First-principles data

Within PBEsol on rescaled r2SCAN geometries, an extra C atom in amorphous Ru70Ta30 (mean over cells, without zero-point energy) (remark: not checked against measurements; a learned potential made the glass) is found to have a dissolution energy at the most stable site, per atom, with diamond as reference of -0.26 eV.
an excess helium atom in a-WN (in one cell, at the most stable site, with nearby atoms N 2.18, N 2.20, N 2.40, W 2.68, W 2.81, W 2.93, W 3.00, W 3.01, W 3.07, W 3.10, W 3.28, W 3.40 Å away, without zero-point energy) was studied in PBEsol on rescaled r2SCAN geometries (remark: not checked against measurements; a learned potential made the glass), where its solution energy of helium at the most stable site per atom, w.r.t. He gas equals 0.80 eV.